Calculated properties

PBEsol on HSE06 geometries predicts that a P substitutional on Si complexed with a Ti substitutional on Si (PSi–TiSi) in 4H-SiC (4H polytype, charge 0, spin 1/2, on the quasi-cubic site of Si and the quasi-cubic site of Si, about C1 symmetry, nucleus: Si with 4 C at 1.87 to 1.90 Å, 3.03 Å from the atom with the most spin) (remark: the isotropic part lacks core polarization) has an isotropic hyperfine constant a(²⁹Si) of -21.6 MHz and a ²⁹Si dipolar hyperfine coupling T (A∥ = a_iso + 2T) of -0.63 MHz.

DD-PBE0 on HSE06 geometries predicts that B at a substitutional site complexed with Se at a substitutional site (BSi–SeSi) in diamond cubic Si (Fd-3m, No. 227) (charge 0, spin 1/2, about Cs symmetry, nucleus: Si with 3 Si at 2.34 to 2.35 Å and 1 Se at 2.53 Å, with the most spin, mean of 2 alike) (remark: probably depends on the cell's size; the isotropic part lacks core polarization) has an isotropic hyperfine constant a(²⁹Si) of -20.8 MHz and a ²⁹Si dipolar hyperfine coupling T (A∥ = a_iso + 2T) of -11.1 MHz.